{"compound": "180°-rotated stack of monolayer MgCl2 on monolayer ZrS2 with its registry midway between AbC AcB and AbC BaC", "system": "anion positions in capital letters, lowest plane first, strained to remove the lattice mismatch", "method": "optB86b-vdW", "remark": "not checked against measurements", "energy measured from that of the AbC AcB stacking sequence [meV per unit cell]": 14.81, "vertical separation between the closest atomic planes of neighboring layers [angstrom]": 3.165, "electrostatic potential of the top vacuum region relative to the bottom one [mV]": 96.5}
{"compound": "antiparallel bilayer of CdI2-type ZnCl2 with its upper layer shifted 5/12 of the cell's long diagonal from AbC CbA stacking", "system": "sites lettered from the bottom, anions in capitals, AbC AcB is at 1/3", "method": "r2SCAN+rVV10", "remark": "not checked against measurements", "energy measured from that of the AbC AcB stacking sequence [meV per unit cell]": 5.61, "vertical separation between the closest atomic planes of neighboring layers [angstrom]": 3.155, "electrostatic potential of the top vacuum region relative to the bottom one [mV]": -1.8}
{"compound": "heterobilayer of SnSSe atop ZrSe2 obtained from AbC CbA stacking by shifting the upper layer 5/12 of the cell's long diagonal, S-Sn-Se from the bottom", "system": "sites lettered from the bottom, anions upper-case, strained to a shared lattice, AbC AcB at 1/3", "method": "r2SCAN+rVV10", "remark": "not checked against measurements", "energy measured from that of the AbC AcB stacking sequence [meV per unit cell]": 10.80, "vertical separation between the closest atomic planes of neighboring layers [angstrom]": 3.123, "electrostatic potential of the top vacuum region relative to the bottom one [mV]": 317.7}
{"compound": "heterobilayer of SnSSe atop PtSe2 obtained from AbC CbA stacking by shifting the upper layer 1/6 of the cell's long diagonal, Se-Sn-S from the bottom", "system": "sites lettered from the bottom, anions upper-case, strained to a shared lattice, AbC AcB at 1/3", "method": "r2SCAN+rVV10", "remark": "not checked against measurements", "energy measured from that of the AbC AcB stacking sequence [meV per unit cell]": 44.56, "vertical separation between the closest atomic planes of neighboring layers [angstrom]": 3.522, "electrostatic potential of the top vacuum region relative to the bottom one [mV]": -216.9}
{"compound": "a bilayer of SnSSe (S-Sn-Se from the bottom) on SnSe2 midway between AbC AcB and AbC BaC stacking", "system": "sites lettered from the bottom, anions in capitals, strained to a common lattice", "method": "rev-vdW-DF2", "remark": "not checked against measurements; sensitive to the choice of valence shells", "energy measured from that of the AbC AcB stacking sequence [meV per unit cell]": 20.50, "vertical separation between the closest atomic planes of neighboring layers [angstrom]": 3.042}
{"compound": "an antiparallel bilayer of MgBr2 on SnSe2 in AbC CbA stacking", "system": "sites lettered from the bottom, anions in capitals, strained to a common lattice", "method": "rev-vdW-DF2", "remark": "not checked against measurements; sensitive to the choice of valence shells", "energy measured from that of the AbC AcB stacking sequence [meV per unit cell]": 59.84, "vertical separation between the closest atomic planes of neighboring layers [angstrom]": 3.826}
{"compound": "an antiparallel bilayer of CdCl2 midway between AbC AcB and AbC BaC stacking", "system": "sites lettered from the bottom, anions in capitals", "method": "optB86b-vdW", "remark": "not checked against measurements", "energy measured from that of the AbC AcB stacking sequence [meV per unit cell]": 13.87, "vertical separation between the closest atomic planes of neighboring layers [angstrom]": 3.074}
{"compound": "vertically stacked bilayer of HfSSe over SnS2 (HfSSe ordered S-Hf-Se from below) at the midway point between AbC AcB and AbC BaC stacking", "system": "anion positions in capital letters, lowest plane first, strained to remove the lattice mismatch", "method": "rev-vdW-DF2", "remark": "not checked against measurements; sensitive to the choice of valence shells", "energy measured from that of the AbC AcB stacking sequence [meV per unit cell]": 7.88, "vertical separation between the closest atomic planes of neighboring layers [angstrom]": 3.093}